Computed values

KO3Te (No. 225)
functional: DFT (r2SCAN)
optical permittivity ε_opt: 7.76
lowest optical phonon frequency at Γ: 92 1/cm
top of the phonon spectrum at Γ with the LO–TO correction applied: 609 1/cm
average frequency of the IR-active modes: 108 1/cm

K5AuO2I2 (Pbam)
functional: DD-r2SCANH with spin-orbit coupling
DD-r2SCANH minimum direct gap minus fundamental gap: 0.04 eV